Q: What does r²SCAN give for HfMoSi4 [P4/mmm, No. 123]?
A: The lattice constant a is 3.221 Å, the unit cell dimension c is 8.436 Å, the ρ is 7.340 g/cm^3, the average nearest-neighbor distance is 2.628 Å and the closest atom–atom distance is 2.584 Å.

Task: estimate the r²SCAN result for the Ba2SeH2(10-11) surface [P-3m1, No. 164] (13.9 Å thin film).
Answer: ionization energy 3.01 eV

Task: estimate the PBEsol+DMFT result for the Mn3Ga4(10-11) surface [R-3m, No. 166] (7.1 Å thin film).
Answer: largest screened d-shell local moment in the paramagnetic phase 3.663 μB and largest instantaneous d-electron local moment 3.778 μB

Q: What does HSE give for the Rb2LiIrH6(11-20) surface [P-3m1, No. 164] (5.9 Å thin film)?
A: The ionization energy is 4.65 eV.

Q: What does RS-DDH give for ZrSe2Br2 [C2/m, No. 12]?
A: The calculated widest band gap in the vicinity of the Fermi level is 2.376 eV and the calculated ε(lowest unoccupied) − ε(highest occupied) is 2.376 eV.

Task: estimate the HSEsol result for the (010) surface of PbCd3Se2Te2 [Amm2] (15.1 Å film).
Answer: ionization energy 5.57 eV

Task: estimate the HSEsol result for the point defect As_O (5-fold site) in Cs3ReO4 [Imm2, No. 44] (6.25% As-doped).
Answer: calculated ε(lowest unoccupied) − ε(highest occupied) 1.304 eV and net μ_spin per cell 1 μB

Task: estimate the r²SCAN result for the (11-20) surface of KZn4P3 [R-3m] (8.0 Å film).
Answer: CBM depth below vacuum 2.93 eV

Q: What does r²SCAN give for the MnP-type NiGe(100) surface (10.6 Å thin film)?
A: The E_vac − EF is 4.75 eV.

Task: estimate the revPBE0 result for the point defect P_S (site 2 of 2) in Cu2B2S3Se [C2, No. 5] (1 of 12 replaced).
Answer: calculated widest band gap in the vicinity of the Fermi level 1.548 eV, calculated ε(lowest unoccupied) − ε(highest occupied) 1.505 eV, net μ_spin per cell 1 μB and max. atomic spin moment ms 0.196 μB

Q: What does r²SCAN give for the Pd3Ni4(11-20) surface [R3m, No. 160] (6.6 Å thin film)?
A: The E_vac − EF is 4.46 eV.

Task: estimate the rVV10 result for the point defect Cl_S (site 1 of 2) in Ge4SSe3 [Pm, No. 6] (1 of 4 replaced).
Answer: ΔE_sub 0.24 eV